Calculated properties

* trigonal Se (P3121), +4.5% biaxial strain in the (0001) plane, other dimensions held: r²SCAN+rVV10 strain energy E_s 7.685 meV per atom, average of the two in-plane principal stresses (tension taken as positive) 1.003 GPa
* InAl3P3As (Pmm2, no. 25), +1.5% equibiaxial strain in (001), other strain components zero: SevenNet-l3i5 (machine-learned potential) strain energy E_s 4.907 meV per atom, average of the two in-plane principal stresses (tension taken as positive) 2.232 GPa
* Cd3Se2Te (P3m1), -1.5% biaxial strain in the (0001) plane: bond-order (force field) strain energy E_s 3.403 meV per atom, average of the two in-plane principal stresses (tension taken as positive) -1.258 GPa
* B2NP (P-4m2), +3% biaxial strain in the (110) plane, other dimensions held: mBEEF strain energy E_s 26.96 meV per atom, average of the two in-plane principal stresses (tension taken as positive) 16.52 GPa
* TaW3Mo4 (Pmmm, no. 47), -1.5% biaxial strain parallel to (100): PET-OMat-S (machine-learned potential) strain energy E_s 11.61 meV per atom, average of the two in-plane principal stresses (tension taken as positive) -7.839 GPa
* GeSi3 (Cmcm), -2.25% biaxial strain in the (001) plane: PBEsol strain energy E_s 13.04 meV per atom, average of the two in-plane principal stresses (tension taken as positive) -4.575 GPa
* Pd5SnSe2 (I4/mmm), +3% biaxial strain in the (001) plane: HSE06+D3(BJ) (remark: doubtful) strain energy E_s 12.18 meV per atom
* ordered Ga0.75Al0.25N (P-43m, no. 215), +0.8% [001] uniaxial strain: GFN1-xTB (tight binding) strain energy E_s 0.252 meV per atom, stress along the uniaxial loading direction (positive for tension) 0.784 GPa